Computed values

r2SCAN+rVV10 gives As₈CrGe₇Te₂₀ (P1) (remark: the magnetic order is undecided) a max. atomic moment of 3.60 μ_B, a magnetization of 0.05 T and a ferromagnetic stabilization energy relative to the lowest competing magnetic order of 0.0 meV per magnetic atom.

r2SCAN+rVV10 gives Bi₇NbS₄₈Sb₂₄ (Cm) (remark: the magnetic order is undecided) a max. atomic moment of 0.67 μ_B, a magnetization of 0.01 T, an abs(P(E_F)) of 0.00 % and a ferromagnetic stabilization energy relative to the lowest competing magnetic order of 0.0 meV per magnetic atom.